Computed values

Calculations on Na2Hg2CTe (P-6m2) with PW91 (remark: doubtful: it relaxed to a cell whose proportions differ from the given one's by over 8%) yield an electronic density of states near the Fermi level (within about 0.2 eV) of 0.508 states/eV per atom.
Calculations on Heusler AlFe2Mn with GGA-PBE (remark: doubtful) yield an electronic density of states near the Fermi level (within about 0.2 eV) of 0.406 states/eV per atom and a spin polarisation near the Fermi level of 82.42 %.
Calculations on ordered InSe0.75S0.25 (Pm-3m) (+3% uniaxial strain along [111]) with r2SCAN meta-GGA yield an electronic density of states near the Fermi level (within about 0.2 eV) of 0.473 states/eV per atom and a σ (uniaxial, tension positive) of 1.283 GPa.
Calculations on ScNbAs2Cl2 (P-6m2) with PBE+D3(BJ) yield an electronic density of states near the Fermi level (within about 0.2 eV) of 0.648 states/eV per atom.